Computed values

| Formula | Symmetry | Functional | Atomic volume [Å3/atom] |
|---|---|---|---|
| TiSi2N4 | Pnma | r²SCAN | 10.9 |